DFT results

α-bismuth monobromide was studied in r²SCAN+D4, where its holes' least distance to the next band, among the states near their edge equals 0.04 eV, its hole mass in the lightest direction equals 0.43 mₑ, its hole mass in the heaviest direction equals 0.86 mₑ and its holes' distance to the next band at their edge equals 0.13 eV.